First-principles data

Formula  Symmetry  System  Theory  Remark  Result
C₁₈H₁₀Cl₂P₂  P2₁/c  -  HSE06+D3  -  calculated lowest direct band-gap energy E_dir 3.459 eV; directionally averaged hole effective mass (harmonic mean) 8.055 m_e
LaPdZn  Pnma  -  HSE06  -  near-Fermi-level density of states (DOS, window half-width ≈ 0.4 eV) 0.510 states/eV per atom
ZrS₃  Cmcm  +1.5% axial strain in the [001] direction  EV93  -  electron effective mass m* 0.85 m_e
Sr₂CaMgCl₈  Cmmm  +2% equibiaxial strain in (100), other strain components zero  PBEsol+D3(BJ)  -  calculated band gap E_g 4.65 eV
TlNiInF₆  P312  -  HSE06  -  largest atomic spin magnetic moment 1.790 Bohr magnetons
CdHgSSe  P3m1  -0.8% biaxial strain in the (0001) plane  TPSS  -  cell volume per atom 28.2 Å^3/atom
MgZnO₂  P3m1  +3% axial strain in the [112̄0] direction  LDA+U  doubtful  directionally averaged hole effective mass (harmonic mean) 0.835 m_e
SrPd₃Ge  Imma  -  r2SCAN  -  calculated density 7.656 g/cm3; mean nearest-neighbour (NN) spacing 2.606 Å; length of lattice vector a 5.652 Å; b-axis lattice constant 9.099 Å; length of lattice vector c 8.089 Å; average of the 15 shortest interatomic distances from the Sr site 3.415 Å